compound & symmetry & case & functional & remark & result \\
\hline
Cd2I2BrCl & Cmc21 & - & DFT-HSE06 & - & E$_{form}$ -0.91 eV per atom \\
tin telluride (SnTe$_3$) & P4/nmm & (001) surface & DFT-r2SCAN & - & surface energy γ 0.10 J/m² \\
FeO2 & P42/mnm & - & DFT-r2SCAN & - & E$_{form}$ -1.42 eV per atom \\
CuCd$_3$ intermetallic & P6$_3$/mmc & - & r2SCAN+rVV10 & - & theoretical density 9.27 g/cc; signed distance to the hull of all other phases (positive above) 53 meV per atom; cohesive energy (E$_{coh}$) 1.99 eV per atom; N(E$_F$) 0.23 per eV per atom \\
Si$_3$N$_4$ & P2/m & - & DFT-r2SCAN & - & net spin moment 0.00 μB per atom \\
copper magnesium oxide (Cu$_2$MgO$_4$) & I4$_1$/amd & - & r2SCAN+U & - & rigidity modulus 28 GPa; Young's modulus 77 GPa \\
La$_3$Os$_4$Ir$_2$ intermetallic & P$\bar{3}$m1 & - & r2SCAN+rVV10 & - & calculated band gap 0.00 eV \\
CaV4O9 & P4/n & (001) surface & DFT-r2SCAN & - & surface energy γ 0.52 J/m² \\
LiB26N26 & R-3 & - & r2SCAN+D4 & - & volume 8.8 Å3/atom \\
magnesium titanium oxide (MgTi$_2$O$_3$) & R$\bar{3}$m & - & DFT-r2SCAN & - & theoretical density 4.94 g/cc; signed distance to the hull of all other phases (positive above) 77 meV per atom; cohesive energy (E$_{coh}$) 6.05 eV per atom \\
Hf3HgB5 & P-3m1 & - & DFT-r2SCAN & - & net spin moment 0.00 μB per atom \\
lithium lanthanum nitride (LiLa$_3$N) & Pm$\bar{3}$m & - & r2SCAN+rVV10 & the magnetic order is undecided & net spin moment 0.06 μB per atom \\